Fe2CoNi (space group Pmmm), (110) surface, 8.2 Å film
functional: DFT-PBE
total magnetic moment per atom: 1.93 μB per atom

VCo3N (space group Pm-3m)
functional: DFT-PBEsol
total magnetic moment per atom: 0.89 μB per atom

rock-salt CeTe
functional: DFT-r2SCAN
total magnetic moment per atom: 0.56 μB per atom

NiFe3 (space group Cmmm, No. 65), (010)-oriented surface, 5.8 Å film
functional: DFT-PBEsol
total magnetic moment per atom: 2.17 μB per atom

Co2PdNi4 (space group C2/m)
functional: DFT-r2SCAN
total magnetic moment per atom: 1.00 μB per atom

CoRuSi2 (space group P21, No. 4)
functional: DFT-PBE
total magnetic moment per atom: 0.18 μB per atom

CuAl2-type Fe2B, (101)-oriented surface, 4.8 Å film
functional: DFT-PBEsol
total magnetic moment per atom: 1.38 μB per atom

CdFeO2 (space group I4122)
functional: DFT (LDA)
total magnetic moment per atom: 0.75 μB per atom

Al, (110) film, about 7 Å thick, with Fe for the outermost Al
functional: DFT-PBE
total magnetic moment per atom: 0.45 μB per atom

Co3Cu (space group Pm-3m)
functional: TPSS
total magnetic moment per atom: 1.32 μB per atom

α-Fe, (110)-oriented surface, 9.9 Å film
functional: AM05
total magnetic moment per atom: 2.27 μB per atom

L10 FeNi (space group P4/mmm, No. 123), (110)-oriented surface, 3.5 Å film
functional: WC
total magnetic moment per atom: 1.79 μB per atom

L12 Pt3Mn (space group Pm-3m, No. 221), (111)-oriented surface, 4.5 Å film
functional: DFT-PBEsol
total magnetic moment per atom: 1.14 μB per atom

NiCoFe2B2 (space group Cm, No. 8)
functional: DFT-PBEsol
total magnetic moment per atom: 0.84 μB per atom

Fe2Cr, thin (10-10)-oriented layer, about 10 Å thick ({211} on the underlying cubic axes)
functional: DFT-PBE
remark: doubtful
total magnetic moment per atom: 1.30 μB per atom

NiPdCo (space group P3m1, No. 156), (11-20)-oriented surface, 5.2 Å film
functional: DFT-PBEsol
total magnetic moment per atom: 0.97 μB per atom

NiPt2Fe (space group Pmmm, No. 47), (110)-oriented surface, 8.6 Å film
functional: DFT-PBEsol
total magnetic moment per atom: 1.09 μB per atom

Au2NdSi2 (space group I4/mmm, No. 139), (100)-oriented surface, 4.3 Å film
functional: DFT-PBEsol
remark: not the ground state
total magnetic moment per atom: 0.69 μB per atom

FeCo, thin (110)-oriented layer, about 8 Å thick, with Ga for the outermost Fe
functional: DFT-PBEsol
total magnetic moment per atom: 1.27 μB per atom

NiAs-type CrSb
functional: DFT-PBE
total magnetic moment per atom: 1.40 μB per atom

FeMgF4, thin (100)-oriented layer, about 10 Å thick ({110} on the underlying tetragonal axes)
functional: DFT-PBEsol
total magnetic moment per atom: 0.67 μB per atom

SbVSe4 (space group P2/m, No. 10)
functional: optB86b-vdW
total magnetic moment per atom: 0.08 μB per atom

GeFe2O4 (space group Fd-3m)
functional: DFT-r2SCAN
total magnetic moment per atom: 1.14 μB per atom

MoK2Cl6 (space group Fm-3m, No. 225), (111)-oriented surface, 5.6 Å film
functional: revPBE
total magnetic moment per atom: 0.22 μB per atom